First-principles data

rev-vdW-DF2 predicts that the band of the antisymmetric Si-O stretch of O bonded to two Si (one mode per cell) at the reacting site before the step O-H* + O-Si(nPr)Cl2* → (O)2Si(nPr)Cl* + HCl (earlier: Si(nPr)Cl3 binds at O-H and loses Cl as HCl) on amorphous SiO2 surface model (OH coverage = 4.1 nm⁻²) (computational cell 1.5 nm² in area) (remark: not checked against measurements; one small patch, and a learned potential made the glass) has a surface-normal component of the infrared intensity per cell of 170 km/mol. HSE06-D3(BJ)//r2SCAN+rVV10 gives the etch step (*Ge)(*Si)(*SiI)GeI → (*Ge)(*Si)GeI2 + *Si (I moving from its neighbour; once the site has reacted with 1 I2) on bare Si0.5Ge0.5(100) in the p(2×2) buckled-dimer reconstruction (simulation box with 1.22 nm² in-plane area) (remark: r2SCAN+rVV10 missed its lab check on barriers; a higher saddle may lie on the way; one random arrangement of the alloy; other bonds change too; the product isn't quite the equation's; the saddle covers only a later part of the step; the saddle covers only part of the step) a reverse activation energy of 0.10 eV. PBEsol ΔSCF on r2SCAN+rVV10 geometries gives a Ta atom (bonded to 5 N, and to F of the surface) of intact adsorbed Ta(NMe2)5 on fluorine-passivated Si(100)-2×1 surface with a single F on every dimer atom (at a coverage of 0.85/nm²) (remark: its lab check passed, but had no case like this; its calibration, in a metal, may not carry over; at best metastable, as a reacted form is lower; less sure for a transition metal in a compound) a binding energy Eb of the tantalum 4f7/2 level with respect to the vacuum level of the surface without adsorbates (calibrated to one measured line) of 30.28 eV. BEEF-vdW on rev-vdW-DF2 geometries predicts that an ordered monolayer of the sulfonic acid C6H6O3S (R-SO3H → RSO3* + H*, R = phenyl, H* on a surface anion) on clean monoclinic ZrO2(001) (coverage 2.48 molecules nm⁻², 2 per surface cell) (remark: this kind of calculation missed its lab check; such changes were mostly too negative; the surface may rebuild to a lower form; includes a rearrangement of the surface) has a work function change upon coating (vacuum level shift, no band bending) of -0.89 eV. LDA + Kubo-Greenwood on PBEsol geometries gives randomly placed Zn atoms on Ir sites in Ir (space group Fm-3m) (5.8 per 100 lattice sites, atoms at rest, averaged over directions) an electrical resistivity in the T → 0 limit of 23.2 uOhm cm and a residual resistivity per unit defect concentration of 4.0 μΩ cm per % of sites. CCSD(T)//ωB97X-D3(BJ) predicts that gaseous ZrCp(OH)2 (name: (cyclopentadienyl)dihydroxozirconium) (remark: not checked against measurements) has a vertical ionisation energy (VIE) of 6.03 eV and an adiabatic ionization energy (AIE) of 5.97 eV. PBE0-D3(BJ) on r2SCAN+rVV10 geometries predicts that the reaction Nb-O + H2S → Nb-SH + H-O of one molecule with one Nb-O bond in Nb2O5 (amorphous) (for one representative 2.01 Å Nb–O bond, attacked Nb coordinated by 5 O, leaving O by 2 Nb, Nb–O–Nb angle 141°) (remark: a learned potential made the glass) has a calculated Eg(Γ) before the molecule arrives of 5.09 eV and a calculated zone-center band gap of the supercell with the intact molecule next to the reaction site of 4.25 eV. r2SCAN ΔSCF on r2SCAN+rVV10 geometries predicts that a C atom (in C2H5Zn; bonded to 2 H, C and Zn) of the adsorbed product of the step ZnEt2 → ZnEt* + Et* on clean Cu(100) surface (at a coverage of 0.99/nm²) (remark: its lab check passed, but had no case like this; the product may have lower forms) has a C 1s BE (vs. EF, one-point calibration to experiment) of 283.11 eV. DFT (PBEsol) predicts that randomly distributed Cu_Ni substitutional defects in orthorhombic NiSi (nickel monosilicide) (space group Pnma) (24% of Ni sites, equivalent to 12.0 per 100 total lattice sites) (remark: a cell changed shape, which a film might not allow) has a root-mean-square displacement of atoms from their ideal lattice positions of 0.06 angstrom and a largest principal lattice strain in any cell vs. the perfect crystal at the same volume (±2 points) of 3.4 %. PBE0-D4//rev-vdW-DF2 predicts that the sublimation Al2(C6H14NO)2(tBu)4(s) → Al2(C6H14NO)2(tBu)4(g) (C6H14NO has SMILES CC(C)(C)NCC[O-]) (hypothetical P21/c molecular crystal with 2 formula units in the primitive cell, packing taken from the Ga analog) (remark: the same calculation in rev-vdW-DF2 missed its lab check on differences between like compounds) has an energy of sublimation in the static-lattice approximation of 130.3 kJ/mol, a latent heat of sublimation at 298 K, estimated by subtracting 2RT from the static energy of 125.3 kJ/mol and a D4 contribution to ΔE_sub (static) of 154.0 kJ/mol. PBEsol at r2SCAN's lattice gives Si on As's site next to Sn on Ga's site in zinc-blende GaAs (space group F-43m) (charge 0, C3v symmetry, local vibrational mode: the 2nd highest of 2, mainly a stretch of Sn-Si) a harmonic frequency calculated in the 64-atom host supercell with one k-point of 359 1/cm. PBE0-D3(BJ)//ωB97X-D3(BJ) gives the EI fragmentation Mn(CF3)(CO)4 + e⁻ → [CF3]⁺ + Mn(CO)4 + 2e⁻ (gas phase) (remark: not checked against measurements; a ground state's spin is unsure) a thermodynamic threshold (T = 0 K) of 11.53 eV. rev-vdW-DF2 predicts that BH3 adsorbed on the Ru(0001) surface precovered with 23.6 × 10^14 B atoms/cm² (slab area 1.02 × 10⁻¹⁴ cm² per cell) (remark: this method missed its lab check on clean surfaces; the surface itself rearranges; the layer rearranges into a lower form than its reference; the search may have missed a lower arrangement of the layer) has a ΔE_ads (negative for stable adsorption) of -1.87 eV and an E_ads − E_ads(clean surface), positive if weaker of 1.13 eV. DFT (PBEsol) gives the band of the bend of NH bonded to two Si (mixed with the antisymmetric Si-N stretch of NH bonded to two Si; one mode per cell) at the reacting site after the step O-H* + SiMe3(NMe2) → O-SiMe3* + HNMe2 on (0001)-oriented β-Si3N4 with 6.0 OH and 6.0 NH surface species per nm² (computational cell 1.5 nm² in area) (remark: not checked against measurements; the product may have lower forms) a surface-normal component of the infrared intensity per cell of 17 km/mol. transition-state theory on RPBE with PBEsol's prefactor predicts that one Al adatom on Al(111) with substitutional Co at x = 0.25 in the first atomic layer (remark: not checked against measurements; the adatom is partly embedded, or the surface buckles under it; probably depends on the cell's size; the clean slab's structure differs between functionals; the added element's arrangement is assumed; the prefactor is assumed, and may be tenfold off) has a single-path hopping rate in the most favorable direction at 25 °C of 4.4e-10 s⁻¹, a single-path hopping rate in the most favorable direction at 100 °C of 1.3e-05 s⁻¹, a single-path hopping rate in the most favorable direction at 250 °C of 1.5 s⁻¹ and a single-path hopping rate in the most favorable direction at 400 °C of 1000 s⁻¹. r2SCAN meta-GGA predicts that a substitutional Zn impurity at the Al site complexed with a substitutional Zr impurity at the Al site (Zn_Al–Zr_Al) in α-aluminum oxide (charge 0, atom: O with 2 Al at 1.84 Å, 1 Zr at 2.07 Å and 1 Zn at 2.30 Å, 2.1 Å from the defect) has a ground-state Bader charge of O of -1.53 e and an O Bader charge variation ΔQ with respect to the perfect lattice of 0.15 e. HSE06 ΔSCF on r2SCAN geometries gives an O atom (neighbours Ga at 1.88 Å (which has 4 O), Ga at 1.88 Å (4 O), Ga at 2.05 Å (5 O)) in amorphous In-Ga-Zn oxide (In:Ga:Zn = 3:2:1) (defect-free, quenched sample 3) (remark: not checked against measurements; a learned potential made the glass) an O 1s XPS binding energy shift vs. the mean over O atoms in the defect-free film of 0.40 eV. rev-vdW-DF2//r2SCAN+rVV10 predicts that the etch step (*Ge)(*GeH)GeF2 → the surface without it + GeF2(g) (GeF2 leaving; once the site has reacted with 1 HF) on Ge(110):H (1 H per top Ge) (simulation box with 1.36 nm² in-plane area) (remark: r2SCAN+rVV10 missed its lab check on barriers) has an E_act of 1.21 eV and a reverse barrier height measured from the adsorbed product state of 0.77 eV. r2SCAN+rVV10 predicts that the reaction Si-O + NH3 → Si-NH2 + H-O of one molecule with one Si-O bond in Y2Si2O7 (amorphous) (single typical site, bond length 1.67 Å, target Si coordination: 4 O, leaving O coordination: 2 Si, bond angle at O: 123°, molecule alongside but not yet reacted) (remark: a learned potential made the glass; other bonds change too) has a distance between the attacked Si and the leaving O of 1.72 angstrom, a r(Si_attacked–N_molecule) of 2.63 angstrom, a distance between the N of the molecule and the transferred H of 1.01 angstrom and an internuclear distance r from the migrating H to the leaving-group O of 2.06 angstrom. optB88-vdW//rev-vdW-DF2 predicts that the reaction Mo((CH3)3CN)2(NH2)* → Mo((CH3)3CN)(NH2)* + (CH3)3CN* on Mo/N-terminated β-Mo2N(001) (remark: the same calculation in rev-vdW-DF2 missed its lab check; the program warned about an electronic state; only an estimate, as no saddle converged) has a forward barrier Ea,fwd, referenced to the adsorbed reactant of 0.86 eV. r2SCAN+rVV10 predicts that the band of the antisymmetric Mo-N stretch of N bonded to two C and two Mo (mixed with the skeletal bend at N bonded to two C and two Mo; one mode per cell) at the reacting site before the step NMe2* → MeN=CH2* + H* (earlier: NMe2 is adsorbed alone) on clean Mo(110) surface (computational cell 1.1 nm² in area) (remark: such values missed their lab check in r2SCAN+rVV10) has a harm. freq. of 397 1/cm and a harmonic vibrational frequency upon H-to-D isotopic substitution of 359 1/cm. HSE06 ΔSCF on r2SCAN geometries gives a substitutional C impurity at the O site complexed with a substitutional Y impurity at the Zr site (C_O–Y_Zr) in HfZrO4 (HZO) (space group Pc) (polar orthorhombic phase, Hf and Zr in alternate (001) planes, charge -1, on the O site with 2 Hf at 2.13 to 2.25 Å and 2 Zr at 2.13 to 2.26 Å, atom: O with 1 Hf at 2.05 Å, 1 Zr at 2.08 Å and 1 Y at 2.21 Å, 2.2 Å from the defect) (remark: such values missed their lab check) an O 1s core-level shift relative to the same site in the perfect crystal of -0.55 eV and an O 1s XPS chemical shift vs. the mean of all oxygen sites in the defect-free crystal of -0.79 eV. r2SCAN meta-GGA gives Y,Nb-codoped polar orthorhombic HfO2 (Pca2₁) with 6.25% Y and 6.25% Nb on the cation sites (ε = -2% (biaxial), (001) film, Hf28Y2Nb2O64 SQS supercell, uniform P reversal, spacer and polar layers trading places) (remark: not checked against measurements) a ferroelectric switching energy barrier of 72.8 meV per formula unit, a ΔE(reversed − initial), same dopant site occupancy of -1.4 meV per formula unit and a spontaneous polarization Ps (half the switched charge along c) of 58.4 μC cm⁻². r2SCAN+rVV10 predicts that Al/H co-substituted polar orthorhombic Hf0.5Zr0.5O2, Al at 3.12% of the cation sublattice and H at 1.56% of the anion sublattice (mechanically free, single Zr16Hf15AlO63H SQS, monodomain, long axis as 1, polarization as 3, sign of P taken from the fluorite reference) (remark: not checked against measurements) has an elastic constant C11 of 379 GPa, an elastic constant C22 of 394 GPa, an elastic constant C33 of 380 GPa, an elastic constant C23 of 128 GPa, an elastic constant C13 of 112 GPa and an elastic constant C12 of 147 GPa. r2SCAN+rVV10 gives antipolar HfO2 (orthorhombic, Pbca, No. 61) with site occupancies of 6.25% Y (cation) and 3.12% H (anion) (fully relaxed Hf30Y2O62H2 supercell, one special quasi-random structure) (remark: not checked against measurements) a relative energy with respect to the ferroelectric Pca2_1 phase of -15.7 meV per formula unit. ωB97X-D3(BJ) gives gaseous Pt(MeCp)(CH3)2Br a molecular dipole moment of 5.14 D. LAK on r2SCAN geometries predicts that a Zn atom (bonded to 4 O; 3.65 Å from the defect) (the lower in coupling of 2 such) at an O vacancy (charge 0; the missing O was bonded to 1 In and 2 Zn; nearest metals Zn at 1.4 Å, Zn at 1.7 Å, In at 1.9 Å, Zn at 3.4 Å and Zn at 3.5 Å) in amorphous In-Zn-O with In:Zn = 1:1 (remark: such values missed their lab check; a learned potential made the glass) has a ⁶⁷Zn quadrupolar coupling constant C_Q of -14.5 MHz. DD-PBE0 on HSE06 geometries predicts that a substitutional Mg impurity at the Ga site complexed with a substitutional Zn impurity at the Ga site (Mg_Ga–Zn_Ga) in zincblende gallium(III) phosphide (charge -1, spin 1/2, about Cs symmetry, nucleus: P with 4 Ga at 2.35 to 2.37 Å, 3.73 Å from the atom with the most spin, mean of 2 alike) (remark: probably depends on the cell's size) has a spin-up minus spin-down electron count in the atom's Voronoi cell of 0.028 electrons. r2SCAN+rVV10 gives one NH3 molecule in GeS2 (amorphous) (most stable site in a single supercell, center 2.14 Å from the nearest unperturbed host atom, shortest guest–host distance d(N–Ge) = 1.99 Å) (remark: not checked against measurements; a learned potential made the glass; bonds of the glass change) an incorporation energy E_inc (free-gas reference, negative means bound) of -0.95 eV and a zero-point energy (ZPE) contribution to the energy of solution of 0.13 eV. LC-ωPBE + transition-state theory with a kT/h prefactor predicts that a hollow-site C adatom dangling bond backed by three Si near the SiO2/4H-SiC interface on the polar faces (model 3) (0.5 Å into the amorphous SiO2 from interface 1, the Si face, (0001), of 4H-SiC against SiO2, total charge 0, reaction: C• + H2 → C-H + H) (remark: one path at one site in one model; the products have a lower arrangement; the same calculation in HSE06 missed its lab check) has a log10(k_rev/s⁻¹) with zero-point energy correction at 125 °C of 6.1 and a log10(k_rev/s⁻¹) with zero-point energy correction at 400 °C of 9.1. HSE06-D3//r2SCAN+rVV10 gives HBr on bare TiO2 anatase (001) (coverage 0.78 per nm², reacted: split into Br (on Ti) and H (on O), 1 Br-H bond opened) (remark: not checked against measurements; the real surface's reconstruction is left out; the surface is metastable, as it has a lower form; other products may be lower) an E_ads for reactive adsorption from the gas phase (negative if exothermic) of -2.50 eV. HSE06 hybrid DFT predicts that a substitutional Ti impurity at the Hf site complexed with an O monovacancy (Ti_Hf–V_O) in orthorhombic HfO2 (hafnia) (space group Pca21) (charge -2, spin 1, on the O site with 4 Hf at a mean 2.18 Å, about C1 symmetry, nucleus: Ti with 6 O at 2.19 to 2.36 Å, part of the defect and with the most spin) (remark: the electron may be partly the host's own) has a spin-up minus spin-down electron count in the atom's Voronoi cell of 1.643 electrons, an integrated s spin density inside the atomic PAW sphere of 0.011 electrons, a p-orbital spin population in the atom's PAW sphere of 0.013 electrons and a Nd↑ − Nd↓ in the atom's PAW sphere of 1.472 electrons.